Calculated properties

| Formula | Space group | Functional | Volume [Å³/atom] |
|---|---|---|---|
| TiGeO4 | F-43m, no. 216 | LDA | 21.9 |